Computed values

La3NS3 [Pnma, #62]
functional: hybrid DFT (HSE06)
calculated smallest direct gap: 2.17 eV
calculated band gap with SOC: 2.17 eV

MgCdSe2 [P-4m2, #115]
functional: r²SCAN+rVV10
calculated smallest direct gap: 2.02 eV

Ba2P6O17 [P2_1, #4]
functional: hybrid DFT (HSE06)
calculated smallest direct gap: 7.51 eV
calculated band gap with SOC: 7.51 eV

CaGa2P2 [P6_3/mmc, #194]
functional: hybrid DFT (HSE06)
calculated smallest direct gap: 1.55 eV
density: 3.80 g cm⁻³
energy relative to competing phases: -32 meV per atom
experiment: density 3.853 g/cm³ (hexagonal, single crystal, 200 K, X-ray density)